HSE06 run on MgO, P substitutional on O (P_O) (remark: the host's gap may be too narrow; not checked against measurements) finished: transition level above valence band (+3/+1) = 2.10 eV, transition level below conduction band (+3/+1) = 4.44 eV, transition level above valence band (+1/0) = 2.16 eV, transition level below conduction band (+1/0) = 4.37 eV, transition level above valence band (0/-1) = 3.13 eV, transition level below conduction band (0/-1) = 3.40 eV